r2SCAN gives the Ta3C2(20-21) surface (P63mc) a surface energy of 2.72 J/m². r2SCAN gives the TaPt2(110) surface (Pnma) a surface energy of 2.42 J/m². r2SCAN gives the (-213) surface of Ca3V12O29(BO3) (P1) (remark: may be polar) a surface energy of 0.61 J/m². r²SCAN+rVV10 predicts that the OsGe2(20-1) surface (C2/m) has a surface energy of 1.48 J/m². r2SCAN gives the Co4Sc3Cr2V3O16(001) surface (P21) a surface energy of 1.28 J/m². r2SCAN gives the CdZn(NH2)F3(100) surface (P21) a surface energy of 0.48 J/m². r2SCAN gives the (10-11) surface of PtZn3 (P63/mmc) a surface energy of 1.11 J/m². r2SCAN predicts that the anticotunnite Li2O(102) surface has a surface energy of 0.92 J/m². r2SCAN gives the PtBe12(100) surface (I4/mmm) a surface energy of 1.48 J/m². r²SCAN+rVV10 predicts that the B4As3S4(0001) surface (P312) has a surface energy of 0.11 J/m². r2SCAN predicts that the YAg3Si2O7(10-11) surface (P63/m) (remark: perhaps lowered by a distortion) has a surface energy of 1.26 J/m². r²SCAN+rVV10 gives the (0001) surface of Ba2CuSi3 (P6/mmm) a surface energy of 1.13 J/m². r2SCAN predicts that the Ba3Lu4O9(01-12) surface (R3) has a surface energy of 0.98 J/m². r2SCAN gives the Mg13Al2O16(0001) surface (R-3m) a surface energy of 2.62 J/m². r2SCAN predicts that the (211) surface of ZnReSiO2N2 (P-4m2) (remark: may be polar) has a surface energy of 1.61 J/m². r²SCAN+rVV10 gives the (0001) surface of Cs3LaThSnS6 (P6322) (remark: may be polar) a surface energy of 1.00 J/m².